| crystal | system | functional | remark | passivation reaction energy (negative if exothermic) exchanging atoms with orthorhombic S8 (Fermi level at mid-gap of 4H-SiC) [eV] | passivation reaction energy (negative if exothermic) from H2S, releasing H2 (Fermi level at mid-gap of 4H-SiC) [eV] |
|---|---|---|---|---|---|
| near-interface C dangling bond (three C–Si back bonds) in polar-face 4H-SiC/SiO₂ after S addition | 4H-SiC(0001̄) C-face/SiO₂, interface no. 2, 0.9 Å on the semiconductor side | r²SCAN | one site in one model; the site was built around H, so may be tight; a lower structure may be missing; its depth differs with its charge; not checked against measurements | 0.41 | 0.69 |